formula; symmetry; case; method; elastic strain energy [meV atom⁻¹]; uniaxial tensile stress (negative in compression) [GPa]
ordered PbS₀.₅Se₀.₅; P4/mmm, no. 123; +1% uniaxial strain parallel to [001]; MACE-MPA-0 (machine-learned potential); 0.874; 0.946